DFT results

1. HfCoAs in Pnma: HSE06 + SOC undoped carriers of each sign (300 K) 6.6e+19 per cm³, undoped carriers of each sign (600 K) 1.5e+20 per cm³, undoped carriers of each sign (900 K) 3e+20 per cm³
2. ClRhTe in C2/m: r²SCAN + SOC (remark: The undoped crystal's own electrons and holes change the coefficient by 10 μV/K or more up to 10¹⁸ per cm³ at 600 K and up to 10¹⁹ at 900 K, and the second set's often at heavier doping and lower temperature too. Those values, of which some even have their sign reversed, hang on the gap, and on giving electrons and holes the same relaxation time. r2SCAN usually makes a gap too narrow. HSE06 gives these bands a gap of 1.63 eV) undoped carriers of each sign (600 K) 5.1e+16 per cm³, undoped carriers of each sign (900 K) 1.9e+18 per cm³
3. CuSScSe in C2/m: r²SCAN + SOC (remark: The undoped crystal's own electrons and holes change the coefficient by 10 μV/K or more up to 10¹⁸ per cm³ at 900 K, and the second set's often at heavier doping and lower temperature too. Those values hang on the gap, and on giving electrons and holes the same relaxation time. r2SCAN usually makes a gap too narrow. HSE06 gives these bands a gap of 1.63 eV) undoped carriers of each sign (600 K) 8.6e+15 per cm³, undoped carriers of each sign (900 K) 4.3e+17 per cm³
4. As<sub>2</sub>Mg in I4<sub>1</sub>22: HSE06 + SOC undoped carriers of each sign (900 K) 2.3e+15 per cm³
5. BiCuLa<sub>2</sub>S<sub>5</sub> in Pnma: r²SCAN + SOC (remark: The undoped crystal's own electrons and holes change the coefficient by 10 μV/K or more up to 10¹⁸ per cm³ at 900 K, and the second set's often at heavier doping and lower temperature too. Those values hang on the gap, and on giving electrons and holes the same relaxation time. r2SCAN usually makes a gap too narrow. HSE06 gives these bands a gap of 1.56 eV) undoped carriers of each sign (600 K) 4.9e+15 per cm³, undoped carriers of each sign (900 K) 3.6e+17 per cm³
6. CuP<sub>10</sub> in P-1: HSE06 + SOC undoped carriers of each sign (900 K) 9.3e+15 per cm³
7. Ag<sub>2</sub>BaF<sub>2</sub>Se<sub>2</sub>Sr in P4mm: r²SCAN + SOC undoped carriers of each sign (900 K) 4.6e+15 per cm³
8. Ca<sub>5</sub>P<sub>8</sub> in C2/m: r²SCAN + SOC undoped carriers of each sign (900 K) 3.5e+16 per cm³
9. AgLaSTe in R-3m: r²SCAN + SOC undoped carriers of each sign (900 K) 4.1e+15 per cm³
10. LiMgPdSn-type AlCoFeTi: HSE06 + SOC undoped carriers of each sign (900 K) 7.2e+16 per cm³
11. SrYAgTe2Se in Cmcm: HSE06 + SOC undoped carriers of each sign (900 K) 1e+16 per cm³
12. CaPtSi<sub>3</sub> in I4mm: r²SCAN + SOC (remark: The undoped crystal's own electrons and holes change the coefficient by 10 μV/K or more up to 10²¹ per cm³ at 300 K, up to 10²¹ at 600 K and up to 10²¹ at 900 K, and the second set's often at heavier doping and lower temperature too. Those values, of which some even have their sign reversed, hang on the overlap, and on giving electrons and holes the same relaxation time) undoped carriers of each sign (300 K) 3.6e+21 per cm³, undoped carriers of each sign (600 K) 3.7e+21 per cm³, undoped carriers of each sign (900 K) 3.7e+21 per cm³
13. Sb4Se3S3 in P21/m: r²SCAN + SOC (remark: The undoped crystal's own electrons and holes change the coefficient by 10 μV/K or more up to 10¹⁸ per cm³ at 900 K, and the second set's often at heavier doping and lower temperature too. Those values hang on the gap, and on giving electrons and holes the same relaxation time. r2SCAN usually makes a gap too narrow. HSE06 gives these bands a gap of 1.47 eV) undoped carriers of each sign (600 K) 2.1e+15 per cm³, undoped carriers of each sign (900 K) 1.7e+17 per cm³
14. ScRhTe in F-43m: HSE06 + SOC undoped carriers of each sign (600 K) 7e+15 per cm³, undoped carriers of each sign (900 K) 3e+17 per cm³
15. AsCdGeP in Cc: r²SCAN + SOC (remark: The undoped crystal's own electrons and holes change the coefficient by 10 μV/K or more up to 10¹⁸ per cm³ at 900 K, and the second set's often at heavier doping and lower temperature too. Those values hang on the gap, and on giving electrons and holes the same relaxation time. r2SCAN usually makes a gap too narrow. HSE06 gives these bands a gap of 1.06 eV) undoped carriers of each sign (600 K) 1.1e+16 per cm³, undoped carriers of each sign (900 K) 2.2e+17 per cm³
16. thorium tritelluride in P2<sub>1</sub>/m: r²SCAN + SOC (remark: The undoped crystal's own electrons and holes change the coefficient by 10 μV/K or more up to 10¹⁹ per cm³ at 600 K and up to 10²⁰ at 900 K, and the second set's often at heavier doping and lower temperature too. Those values, of which some even have their sign reversed, hang on the gap, and on giving electrons and holes the same relaxation time. r2SCAN usually makes a gap too narrow. HSE06 gives these bands a gap of 0.76 eV) undoped carriers of each sign (300 K) 1.9e+15 per cm³, undoped carriers of each sign (600 K) 9.9e+17 per cm³, undoped carriers of each sign (900 K) 1.1e+19 per cm³